Simulation summary

Formula; Space group; Case; Method; Remark; E_form [eV]
trigonal SSe3TaW; P3m1; neutral missing S atom, 24-atom supercell, referenced to the pure elements; PET-OMat-S (machine-learned potential); doubtful: it includes the strain energy of another functional's geometry; 3.05
Cd2HgS3; P3m1; neutral S vacancy (next to 4 Cd), under -1% of biaxial strain in the (0001) plane ({111} on the underlying cubic axes), 24-atom cell, from the pure elements; PET-OMat-S (machine-learned potential); -; 2.67
orthorhombic ordered Sn0.1Si0.4Ge0.5; Imm2; neutral Sn-on-Ge antisite defect (site 1 of 5), 30-atom supercell, referenced to the pure elements; DFT-PBEsol; -; 0.30
trigonal AsGa3P2; P3m1; neutral missing Ga atom (next to 4 P), 24-atom supercell, referenced to the pure elements; DFT-PBE; -; 4.03
cubic Al4MgO8Zn; F-43m; neutral H in an interstitial position, 28-atom supercell, referenced to the pure elements; SevenNet-l3i5 (machine-learned potential); -; 2.74
trigonal tellurium; -; neutral native Te interstitial, 27-atom supercell, referenced to the pure elements; PBE+D3(BJ); doubtful; 2.20
rhombohedral LiNaO6Ta2; R3; neutral missing Li atom, 40-atom supercell, referenced to the pure elements; DFT-r2SCAN; doubtful: it includes the strain energy of another functional's geometry; 5.21
tetragonal Cu7Ir; P4/mmm; neutral missing Ir atom, in the copper-rich limit, using a cell of 32 atoms; PET-OMAD-S (machine-learned potential); -; 1.17
monoclinic Be3MgO4; Cm; neutral Mg-on-Be antisite defect (site 3 of 3), 32-atom supercell, referenced to the pure elements; DFT-PBE; -; 0.63
SnGeSi2O8; C2; neutral Ge-on-Si antisite, 24-atom cell, from the pure elements; r²SCAN+rVV10; -; 3.72
NbSnS4; P3m1; neutral Sn interstitial, 24-atom cell, from the pure elements; DFT (LDA); doubtful: it includes the strain energy of another functional's geometry; -0.11
trigonal Ga2NP; P3m1; neutral missing N atom (site 1 of 2), 32-atom supercell, referenced to the pure elements; DFT (LDA); doubtful: it includes the strain energy of another functional's geometry; 2.71
rhombohedral AlCuO6Ti2; R3; neutral missing Al atom, 40-atom supercell, referenced to the pure elements; DFT-r2SCAN; doubtful: it includes the strain energy of another functional's geometry; 6.37
hexagonal GaInSSe; P-6m2; neutral missing Se atom, 32-atom supercell, referenced to the pure elements; DFT (LDA); doubtful: it includes the strain energy of another functional's geometry; 1.87
monoclinic Ge2N8Si3Sn; Pm; neutral missing N atom (site 8 of 8), 28-atom supercell, referenced to the pure elements; PET-OMat-S+D3(BJ) (machine-learned potential); -; 3.63
trigonal MoSSe; P3m1; neutral missing Se atom (site 3 of 4), 36-atom supercell, referenced to the pure elements; PBE+D3(BJ); -; 2.78
molybdenum ditelluride; -; neutral Mo-on-Te antisite defect (site 1 of 2) in a sheet, in the tellurium-rich limit, using a cell of 36 atoms; PET-MAD-S 1.6 (machine-learned potential); -; 4.26
monoclinic AlAuO12Sb4; P2/m; neutral Al-on-Sb antisite defect (site 1 of 2), 36-atom supercell, referenced to the pure elements; r²SCAN+SOC; doubtful: it includes the strain energy of another functional's geometry; -4.43
Cd3Zn2O5; R-3m; neutral Cd vacancy (site 1 of 2), 30-atom cell, from the pure elements; vdW-DF-cx; doubtful: it includes the strain energy of another functional's geometry; 4.26
chalcopyrite silver aluminium selenide; -; neutral missing Ag atom, 32-atom supercell, referenced to the pure elements; DFT-PBE; -; 0.87
monoclinic AlGa2In2P5; Cm; neutral missing P atom (site 4 of 5), 30-atom supercell, referenced to the pure elements; DFT-PBEsol; -; 2.10
hexagonal S2SnTa; P63/mmc; neutral missing Ta atom, 32-atom supercell, referenced to the pure elements; DFT-PBE; -; 4.46
PtPdGeSi; Pmn21; neutral N interstitial, 32-atom cell, from the pure elements; DFT-PBEsol; -; 1.92
LuRu2Si2; I4/mmm; neutral Ru-on-Lu antisite, 25-atom cell, from the pure elements; DFT-PBE; -; 4.02
orthorhombic N2VW; Imm2; neutral missing W atom, 32-atom supercell, referenced to the pure elements; DFT-PBEsol; -; 0.46
1T-TiSe2; P-3m1; neutral Se vacancy, 27-atom cell, Ti-rich; PBE+D3(BJ); -; 0.73
tetragonal CSi6Sn; P-42m; neutral Cu in an interstitial position, 32-atom supercell, referenced to the pure elements; DFT-r2SCAN; doubtful: it includes the strain energy of another functional's geometry; 0.39
rhombohedral S8Sn3W; R-3m; neutral missing S atom (next to 3 Sn), 24-atom supercell, referenced to the pure elements; DFT-PBE; -; -0.68
trigonal ordered GaSe0.25S0.75; P3m1; neutral missing S atom (site 2 of 3), 32-atom supercell, referenced to the pure elements; PET-OMat-S+D3(BJ) (machine-learned potential); -; 3.11
cubic Al4In3Sr11; Fm-3m; neutral missing Sr atom (14-fold site), 36-atom supercell, referenced to the pure elements; SevenNet-l3i5 (machine-learned potential); -; 0.87
monoclinic Al3C4O4V3; Pm; neutral missing vanadium atom (next to 2 C and 3 O), 28-atom supercell, referenced to the pure elements; optB88-vdW; doubtful: it includes the strain energy of another functional's geometry; 1.01
trigonal CdHgSeTe; P3m1; neutral missing Se atom, 36-atom supercell, referenced to the pure elements; PET-OMat-S+D3(BJ) (machine-learned potential); -; 1.64